formula & space group & system & functional & remark & result \\
\hline
NH$_{2}$/H-terminated Si(100)-(2×1) (one of each per dimer, all NH$_{2}$ on the same side of the dimer row) & - & band of the wag of NH2 bonded to Si (4 modes per cell) at the reacting site before the step N-H* + MoO2Cl2 → N-MoO2Cl* + HCl, cell covering 1.2 square nanometres & rev-vdW-DF2 & - & intensity-weighted band centre (harmonic) 523 1/cm \\
Cl at the Σ11 (113)[1-10] symmetric tilt grain boundary in fcc Au & - & one solute atom per 0.71 nm² & DFT-r2SCAN & not checked against measurements & segregation energy to the free surface, referenced to a substitutional solute in bulk Au, without solute migration to another surface site after cleavage (negative favours segregation) -2.16 eV \\
Ge(001)-2×1 with adsorbed H on all spectator sites & - & those unreacted Ge-H bonds that were held in place (15 per cell) around the step GeH3* → GeH* + H2(g) (at the two atoms of one dimer (Ge-GeH3 and Ge-H)), cell covering 2.6 square nanometres & finite-field PBEsol & not checked against measurements; each bond is taken as a local mode & total infrared stretching intensity before the reaction step, polarised perpendicular to the surface 327 km/mol \\
bare Ru(0001) surface & - & C atom (bonded to 3 H and C) of intact adsorbed BuPO3H2, adsorption density 0.63 nm⁻² & r2SCAN on r2SCAN+rVV10 geometries & - & ground-state QTAIM charge of C 0.02 e; Q$_{Bader}$ of C (final state, incl. core-hole charge) -1.11 e; gain in QTAIM electron population of the adsorbate due to the core hole (exaggerates the charge transfer) 0.29 \\
C & Fd-3m & Mg on C's site, neutral, 2 unpaired electrons, 1e20 defects/cm³, 300 K, relaxation-time approximation & PBEsol (partly with r2SCAN force constants) + T-matrix and Boltzmann transport & the same calculation in r2SCAN missed its lab check; leaves out scattering by the defect's spin or reorientation; rough, as its spin state depends on the k-points; sensitive to a small gap between the defect's levels & frequency below which phonons contribute 50% of κ$_{L}$ 14 THz; phonon mean free path at 50% cumulative thermal conductivity 63 nm \\
am-Ga$_{2}$O$_{3}$ & - & Ga atom (with a share of the trapped electrons; neighbours O at 1.84, 1.88 and 1.95 Å; nearest metal Ga at 2.42 Å; 2.97 Å from the defect) at interstitial H (charge -1; as a hydroxyl; nearest metals Ga at 2.4 Å, Ga at 2.5 Å, Ga at 2.8 Å, Ga at 3.0 Å and Ga at 3.0 Å) & DFT-r2SCAN & not checked against measurements; a learned potential made the glass; metals trap two of the electrons; includes a lasting rearrangement of the glass; without the cell's charged background, about 0.2 eV higher per unit of positive charge; with the core hole its sign may differ & initial-state ΔBE(Ga 1s) vs. the Ga mean in the defect-free film 0.33 eV; initial-state gallium 1s core-electron binding energy minus that of the same atom without the defect 0.11 eV \\
4H-SiC & - & C$_{i}$-Sc$_{Si}$ complex, 4H polytype, charge 0, spin 1/2, on the quasi-cubic site of Si, about Cs symmetry, nucleus: Si with 4 C at 1.83 to 1.95 Å, 4.6 Å from the atom with the most spin & DFT-HSE06 & the isotropic part lacks core polarization & ²⁹Si HFC A$_{xx}$ (principal value of smallest magnitude) -12.8 MHz; median-magnitude eigenvalue of A(²⁹Si) -13.1 MHz; ²⁹Si HF tensor principal value A$_{ii}$ (largest in magnitude) -18.3 MHz \\
sinoite (Si$_{2}$N$_{2}$O) & - & Bi$_{Si}$ center, net spin moment: 1 μB for charge -2, 0 μB for charge -3, metastable defect configuration for charge -2 & DFT-HSE06 & it has rearranged away from the named sites; one charge is never the lowest (negative U); the same atoms are lower as another defect; such energies were too low in their lab check & vertical optical transition energy for electron ionization at q = -3 2.41 eV; vertical emission energy for recombination of a valence band hole with the defect in charge state -3 4.18 eV \\
amorphous indium-zinc oxide (2:1 In:Zn) & - & O atom (bonded to 3 In and 1 Zn; 2.56 Å from the defect) at an O vacancy with one H 2.7 Å away (charge -1; as H on metal; the missing O was bonded to 3 In and 1 Zn; the metals nearest to the vacant site are In at 1.5 Å, In at 2.1 Å, Zn at 2.2 Å, In at 2.4 Å and In at 3.7 Å) & DFT-r2SCAN & such values missed their lab check; a learned potential made the glass; it may ionize in a larger cell; metals trap two of the electrons, and in HSE06 such forms are almost never as stable as charge +1 & nuclear quadrupole coupling constant C_Q of ¹⁷O 3.19 MHz; quadrupolar asymmetry parameter η$_{Q}$ 0.60 \\
the reaction SiH3N(CH3)2* → SiH2N(CH3)2* + H* on Si-terminated NiSi2(111) precovered with 7.8 CO per nm² & - & 1.15 nm² cell & rev-vdW-DF2 & this method missed its lab check on clean surfaces' barriers; the layer has a lower arrangement that the search missed; the layer is metastable; any barrier to entering the layer is left out & transition-state energy referenced to the vapor-phase reactant 0.15 eV \\
cubic cobalt silicide (CoSi) & #198 & interstitial sulfur (S$_{i}$) diffusion & r2SCAN + harmonic transition-state theory & not checked against measurements; the small cell strains the interstitial, raising its energy; the small cell strains the saddle, raising its energy; most of the impurity would be trapped at vacancies, so a measured diffusivity would be lower & log10 diffusivity (m²/s, T = 100 °C) -13.0; log10 diffusivity (m²/s, T = 400 °C) -10.7; log10 diffusivity (m²/s, T = 800 °C) -9.6; activation energy for diffusion from the Arrhenius slope at 400 °C 0.38 eV; log₁₀ of the diffusivity prefactor in m²/s at 400 °C -7.8 \\
ZnTe & F-43m & Al on Zn's site next to a vacancy of Zn, charge -1, Cs symmetry, local vibrational mode: the 2nd highest of 3 & DFT-r2SCAN & - & harmonic vibrational wavenumber 291 1/cm; harmonic frequency calculated in the 64-atom host supercell with one k-point 293 1/cm \\
hexagonal molybdenum phosphide (MoP) & #187 & Ge impurity, rich limits from the elemental reference phases or the onset of spontaneous vacancy formation, neglecting secondary compound phases & DFT-r2SCAN & this method missed its lab check & equilibrium E$_{a}$ for P-vacancy-assisted diffusion from the ground-state site, Mo-rich 3.71 eV; activation energy for P-vacancy-mediated diffusion at equilibrium under P-rich conditions, referenced to the most stable site 5.13 eV \\
α-cristobalite SiO2(101) with 4.9 single silanols per nm² & - & band of the bend of OH bonded to Si (2 modes per cell) at the reacting site after the step Hf-O-H* + GaMe3 → Hf-O-GaMe2* + CH4 (earlier: HfCl4 binds at O-H and loses Cl as HCl, then H2O replaces the grafted group's Cl with OH, releasing HCl (three times)), 1.6 nm² cell & r2SCAN+rVV10 & not checked against measurements; the product may have lower forms & I$_{IR}$ per cell (E ⊥ surface) 200 km/mol \\
bare anatase TiO2(101) & - & ordered monolayer of the thiol C6H6S (R-SH → RS* + H*, R = phenyl, H* on a surface anion), 5.17 molecules per nm², 2 per cell & r2SCAN+rVV10 on rev-vdW-DF2 geometries & this kind of calculation missed its lab check; such changes were mostly too negative; not every molecule is bonded to the surface; protons moved, so the layer isn't quite the equation's product & ΔWF upon coating (vacuum-level offset, band bending not included) -1.31 eV \\
orthorhombic MgZnO$_{2}$ (Pmc2₁) doped with Nb at 3.12% of the Mg sites, i.e. 6.6×10²⁰ Nb per cm³ & - & ordered alloy, periodically repeated neutral dopants, lattice constants fixed at the undoped r2SCAN values, no SOC & DFT-r2SCAN & the same calculation in HSE06 missed its lab check & Burstein–Moss shift of the undoped host at the same electron concentration in the rigid-band approximation 0.760 eV; electron optical mass (pristine host, rigid-band model, same carrier concentration) 0.439 m_0; unscreened free-carrier plasma energy from rigid filling of the undoped host's conduction bands to the same electron concentration 1.44 eV \\